Calculated properties

## AlInN3Sc (space group #156)
DFT (PBEsol) results
ε(0): 33.8

## Mg7CdO8 (space group Pmmm), on the lattice of Mg7ZnO8
HSE06 hybrid DFT results
calculated band gap: 5.03 eV

## HgNa2S2 (space group #139)
DFT (PBEsol) results
electron effective mass: 0.35 m_0

## ordered Ga1.5Al0.5NSb (space group #8)
PET-OMAD-S (machine-learned potential) results
cell volume per atom: 19.8 Å³ per atom

## AlBN2 (space group #6), +3.6% biaxial strain in the (100) plane
HSE06 hybrid DFT results
calculated lowest direct band-gap energy E_dir: 4.384 eV

## MgSe3Zn2 (space group #119), -2% biaxial strain in the (001) plane
WC results
strain energy: 4.495 meV/atom
direction-averaged in-plane stress σ_ip (positive for tension): -1.403 GPa

## AsPtY (space group #187)
MACE-MPA-0 (machine-learned potential) results
formation energy per atom: -1.22 eV atom⁻¹

## CoSi6Sr (space group #123)
HSE06 hybrid DFT results
density of states within about 0.2 eV of the Fermi energy: 0.204 states/eV per atom

## calcium stannate (CaSnO3) (space group #161)
HSE06+BSE results
RI at 589 nm (incl. excitons): 2.048

## AlFeMn2 (space group #123)
HISS results
remark: doubtful: it relaxed to a cell whose proportions differ from the given one's by over 8%
calculated band gap: 0.00 eV

## CN2Nb2W (space group #38)
r2SCAN meta-GGA results
cell volume per atom: 10.7 Å³ per atom

## zinc silicon arsenide (ZnSiAs2) (space group #160), at 3 GPa
PET-OMat-S (machine-learned potential) results
remark: without LO-TO splitting
maximum zone-center phonon frequency (no LO-TO splitting): 436 cm⁻¹

## WNb5 (space group C2/m)
HSE06 hybrid DFT results
calculated band gap: 0.00 eV

## FHO (space group #19), at 1 GPa
rVV10 results
cell volume per atom: 8.8 Å³ per atom

## MgCd4Se5 (space group R3m), +2.4% biaxial strain in the (0001) plane
HSE06 hybrid DFT results
lattice parameter a: 4.423 Å
c: 51.82 Å
theoretical density: 4.929 g/cm³
avg. NN distance r_NN: 2.648 Å
shortest Se–X distance (X in the first shell): 2.580 Å
longest Se–X distance (X = first-shell neighbor): 2.687 Å

## magnesium germanium phosphide (MgGeP2) (space group #115)
rSCAN results
calculated lowest direct band-gap energy E_dir: 0.563 eV
experiment: MgGeP2 (sphalerite, F-43m): band gap = 2.0 eV

## Cl5Cs4Tl (space group #79), -1.2% uniaxial strain along [100]
DFT-LDA results
strain energy: 0.457 meV/atom
uniaxial stress σ (positive in tension): -0.319 GPa

## Mg3N4SnSr (space group #8), +2.25% biaxial strain in the (001) plane
HSE06 hybrid DFT results
longest Sr–X distance (X = first-shell neighbor): 2.747 Å
relative change in the (001) interplanar spacing: -2.359 %

## CoFeRhSi (space group #216), +2% uniaxial strain along [001]
DFT (PBEsol) results
cell volume per atom: 11.7 Å³ per atom

## P4ReTaW2 (space group #187)
DFT (PBEsol) results
formation energy per atom: -0.55 eV atom⁻¹

## N4TaTiZr2 (space group #25)
vdW-DF2 results
remark: doubtful: it includes the strain energy of another functional's geometry
formation energy per atom: -1.62 eV atom⁻¹

## AcCs2LaSSe3 (space group #6)
DFT (PBEsol) results
v_t (polycrystal): 1.869 km s⁻¹
θ_D from elastic constants: 188.8 K

## LaYSiSe (space group R3m)
r2SCAN meta-GGA results
basal-plane ρλ: 78.29 10⁻¹⁶ Ω m²
bulk resistivity × MFP, c direction: 100.1 10⁻¹⁶ Ω m²

## CoNNi2Ti (space group #123)
r2SCAN meta-GGA results
remark: doubtful
magnetic moment per atom: 0.12 μB/atom